Calculated properties

amorphous SiO₂ with 4.1 OH/nm², reaction O-H* + LaCp3 → O-La(C5H5)2* + CpH (LaCp3 = tris(cyclopentadienyl)lanthanum) at a full inhibitor layer of (dimethylamino)trimethylsilane (bound by SiMe3(NMe2) + H* → SiC3H9* + C2H7N; 2.8 per nm²), less one molecule per cell,, surface cell area 1.45 nm² / rev-vdW-DF2//r2SCAN+rVV10 (remark: not checked against measurements; one patch of a glass that a learned potential made; the slab has a lower form) / transition-state energy (relative to the separated reactants) -0.12 eV / activation barrier (from the adsorbed state) 0.71 eV / shift of the transition-state energy by the inhibitor (inhibited less uninhibited surface, each at its best site) 0.61 eV / reaction energy (from the separated reactants to the adsorbed products) -0.52 eV / reaction energy (from the separated reactants to the separated products) -0.33 eV
amorphous HfO₂ with 6.7 OH/nm², reaction O-H* + Hf(NEtMe)4 → O-Hf(NEtMe)3* + HNEtMe (Hf(NEtMe)4 = tetrakis(ethylmethylamido)hafnium) at a full inhibitor layer of aniline (bound by aniline + OH* → C6H6N* + H2O; 4.2 per nm²), less one molecule per cell,, 10 Pa gas pressure, 1.19 nm² cell / transition-state theory on optB88-vdW//r2SCAN+rVV10 (remark: not checked against measurements; a surface atom is drawn up, over an unknown barrier; an unconfirmed saddle; crowded by its periodic images; one patch of a glass that a learned potential made; with estimated vibrations) / log10 of the net rate per site in s⁻¹, ignoring competing reactions (150 °C) -2.2 / log10 of the net rate per site in s⁻¹, ignoring competing reactions (250 °C) -2.0 / log10 of the net rate per site in s⁻¹, ignoring competing reactions (350 °C) -2.2
bare W(110), reaction Ta(NtBu)(NMe2)3 → C10H26N4Ta* + H* (by C-H scission; Ta(NtBu)(NMe2)3 = (tert-butylimido)tris(dimethylamido)tantalum) at a full inhibitor layer of aniline (bound by aniline → C6H6N* + ½ H2; 2.7 per nm²), less one molecule per cell,, 1.48 nm² cell / optB88-vdW//r2SCAN+rVV10 (remark: not checked against measurements; its electronic state is in doubt) / activation barrier (from the adsorbed state) 0.83 eV
TiN(100) (clean surface), full inhibitor layer of benzoic acid (bound by PhCOOH → C7H5O2* + ½ H2), 1.78 nm² surface unit cell, packing density 5.6 molecules/nm² / rev-vdW-DF2//r2SCAN+rVV10 (remark: r2SCAN+rVV10 missed its lab check on layers' densities and losses; its electronic state is in doubt) / mean reaction energy per molecule -2.28 eV
bare (0001) face of ruthenium, reaction Ru(tmm)(CO)3 → C7H5O3Ru* + H* (by C-H scission; Ru(tmm)(CO)3 = tricarbonyl(trimethylenemethane)ruthenium) at a full inhibitor layer of p-toluidine (bound by toluidine → C7H8N* + ½ H2; 1.9 per nm²), 10 Pa gas pressure, 1.57 nm² cell / transition-state theory on rev-vdW-DF2//r2SCAN+rVV10 (remark: not checked against measurements; no path to this product was searched; the inhibitors move aside, over an unknown barrier; with estimated vibrations) / log10 of the reverse rate constant in s⁻¹ (250 °C) -12.3
bare (111) face of copper, hydridodimethylaluminium adsorbed on a full inhibitor layer of butanethiol (bound by BuSH → C4H9S* + ½ H2; 6.1 per nm²), surface cell area 1.48 nm² / optB88-vdW//r2SCAN+rVV10 (remark: not checked against measurements) / molecular adsorption energy (negative if bound) -0.43 eV